formula, symmetry, system, method, remark, magnetization M [μB/atom]
tetragonal CoFe2Ni9, "P4/mmm, #123", -, PBEsol, -, 1.04
CuGeO3, R3c, -, LDA+SOC, -, 0.20
monoclinic LiFeI4, "P2/m, #10", "spin-polarized, FM", optB88-vdW+SOC, -, 0.70
hexagonal Gd3Pt2AuIn3, "P-62m, #189", lattice fixed to that of La3Pt2AuIn3, HSE06, -, 2.48
rhombohedral InGaCrAlO6, "R3, #146", ↑↑ spin arrangement, PBEsol, -, 0.30
orthorhombic Hf2FeIr3, "Cmmm, #65", "ε_[001] = -0.75%, uniaxial", N12, -, 0.33
monoclinic HfVSe2Te2, "Cm, #8", -, HSE06+D3(BJ), -, 0.26
tetragonal CrPd5Cu2, "I4/mmm, #139", lattice fixed to that of CrNi5Cu2, HSE06, doubtful: it relaxed to a cell whose proportions differ from the given one's by over 8%, 0.48